Compound & System & Theory & Remark & Binding energy E$_b$ (> 0 if bound) with respect to the H interstitial 8.5 Å deep in Si, for E$_F$ at the Si VBM [eV] & Binding energy with respect to the hydrogen interstitial 8.5 Å deep in the silicon (positive when bound) for a Fermi level in the middle of the silicon band gap [eV] & E$_b$ (relative to H_i at 8.5 Å depth in Si, E$_F$ = E$_C$ of Si, positive if bound) [eV] \\
\hline
substitutional C on the Si site with added H near the Si$_3$N$_4$/Si(001) interface & d$_{int}$ = 3.8 Å (in Si, from interface #1) & HSE06 & one site in one model; not checked against measurements & 1.84 & 1.84 & 1.31 \\